Simulation summary

ordered Ag₂Te₀.₅Se₀.₅ (C2/c, monoclinic)
functional: r²SCAN
mean Bader charge on silver atoms: 0.25 e
mean Bader charge on tellurium atoms: -0.37 e
mean Bader charge on selenium atoms: -0.64 e